We ran transition-state theory on rev-vdW-DF2//r2SCAN+rVV10 on the reaction O-H* + AlMe2(OiPr) → O-AlMe(OiPr)* + CH4 (AlMe2(OiPr) = isopropoxodimethylaluminium) at a full inhibitor layer of acetic acid (bound by AcOH + OH* → C2H3O2* + H2O; 3.4 per nm²), less one molecule per cell, on amorphous SiO2 with 4.1 OH per nm² (1.45 nm² cell, gas at 10 Pa) (remark: not checked against measurements; one patch of a glass that a learned potential made; the slab has a lower form; with estimated vibrations) and found that its log10(net TOF / s⁻¹) at 150 °C, without competing reactions is 1.7, its log10(net TOF / s⁻¹) at 250 °C, without competing reactions is 0.9 and its log10(net TOF / s⁻¹) at 350 °C, without competing reactions is 0.4.